Simulation summary

| formula | space group | functional | result |
|---|---|---|---|
| Fr2KAl3F12 | R-3m, No. 166 | DFT-r2SCAN | VB1–VB2 splitting 0.00 eV |
| LaPt2Au3 | P6/mmm, No. 191 | DFT-r2SCAN | imaginary part of the dielectric constant due to interband transitions at 0.5 eV 78; imaginary part of the dielectric constant due to interband transitions at 0.75 eV 94; imaginary part of the dielectric constant due to interband transitions at 1 eV 58; imaginary part of the dielectric constant due to interband transitions at 1.25 eV 33; imaginary part of the dielectric constant due to interband transitions at 1.5 eV 24; imaginary part of the dielectric constant due to interband transitions at 2 eV 18 |
| C6H4BaN2O5 | P-1, No. 2 | r2SCAN+rVV10 | single-crystal elastic constant C44 10.7 GPa; single-crystal elastic constant C55 8.1 GPa; single-crystal elastic constant C66 7.7 GPa; single-crystal elastic constant C14 1.0 GPa; single-crystal elastic constant C15 -1.1 GPa; single-crystal elastic constant C16 -0.3 GPa |
| LaMgAuAl2 | Imm2, No. 44 | DFT-r2SCAN | CIELAB lightness L* 81; CIELAB a* (+ red, − green) 0.00; CIELAB yellow-blue coordinate b* 3; colour coordinate C* (CIELAB) 3 |